Calculated properties

tetragonal Al2SbAs (space group P-4m2), point defect Cr_i, atomically ordered alloy; DFT-HSE06; distance from the Cr atom to its nearest neighbour, Al (charge +2) 2.78 Å; distance from the Cr atom to its nearest neighbour, Al (charge +1) 2.74 Å